GeV2O6 (P-1) by r²SCAN+U => mass density 4.83 g/cm³, energy relative to competing phases 61 meV/atom
FeSi-type RuSi (P213, no. 198), temperature: 300, mass of: Si, mass: 72.6 by Boltzmann equation in r²SCAN, with Si's mass set to 72.6 => orientation-averaged phonon thermal conductivity at 300 K from the Boltzmann transport equation using r²SCAN and a modified mass for one element 11.23 W/m-K, r2SCAN Boltzmann-transport lattice thermal conductivity κl along the best-conducting direction at 300 K after mass substitution on one element 11.23 W/m-K, κ_lat along the lowest-conductivity axis (T = 300 K, BTE, r²SCAN, mass of one atomic species changed) 11.23 W/m-K, r2SCAN-BTE phonon thermal conductivity anisotropy factor (highest/lowest direction) at 300 K after changing the atomic mass of one element 1.00, mean phonon thermal conductivity of the isotopically pure crystal at 300 K from the Boltzmann transport equation in r2SCAN, with the mass of one element altered 11.73 W/m-K, mean fractional linewidth ⟨Γ/ω⟩ at T = 300 K from the phonon BTE (r2SCAN, one element assigned a different mass) 0.54 %